Simulation summary

Formula, Space group, Functional, Minimum vertical band gap from one-shot GW with spin-orbit coupling [eV], "Calculated Eg,dir − Eg (G0W0+SOC) [eV]"
ordered KTa0.5Nb0.5O3, #160, G0W0@r²SCAN (with r²SCAN's spin-orbit coupling added), 4.02, 0.00
AlLiC, #62, G0W0@r²SCAN, 1.98, 0.00